Calculated properties

GaAl4P5 (space group R3m)
functional: PBEsol
density: 2.710 g/cm³
mean distance to the nearest neighbour: 2.364 Å
lattice constant a: 3.863 Å
lattice constant c: 47.29 Å
mean distance from the P site to its 4 nearest neighbours: 2.365 Å